- reconstructed a-SiO$_{2}$ surface with F, one impact of a neutral 35 eV Ar atom, incident along the normal, aimed at a point 0.1 Å from the highest atom, which is F, on a line that passes 0.10 Å from F 0.8 Å above the top and 1.02 Å from Si 0.4 Å below the top, slab at 0 K, at the moment of the greatest force on the projectile: r²SCAN+rVV10 on r²SCAN geometries (remark: not checked against measurements; one trajectory, not a mean; a learned potential made the glass) P.E. w.r.t. the resting slab and a non-interacting projectile 14.07 eV